{"formula": "HZO (HfZrO4)", "sg": "Cmmm, no. 65", "case": "Zr-site Si", "xc": "HSE06 hybrid DFT", "remark": "this charge state isn't settled", "d_min(Si–O), q = -2 [Å]": 1.81, "Si off-site displacement, q = -2 [Å]": 0.44}
{"formula": "rhombohedral barium titanium oxide", "sg": "R3m, no. 160", "case": "O-site Si", "xc": "HSE06 hybrid DFT", "remark": "this charge state isn't settled", "d_min(Si–O), q = 0 [Å]": 1.74, "Si off-site displacement, q = 0 [Å]": 0.43, "d_min(Si–Ti), q = -2 [Å]": 2.24, "Si off-site displacement, q = -2 [Å]": 0.08}
{"formula": "cubic La2O3", "sg": "Ia-3", "case": "Si on O's site", "xc": "r2SCAN meta-GGA", "remark": "this charge state isn't settled", "d_min(Si–O), q = +6 [Å]": 1.63, "Si off-site displacement, q = +6 [Å]": 2.54, "d_min(Si–O), q = +5 [Å]": 1.64, "Si off-site displacement, q = +5 [Å]": 2.59, "d_min(Si–O), q = +4 [Å]": 1.69, "Si off-site displacement, q = +4 [Å]": 2.56}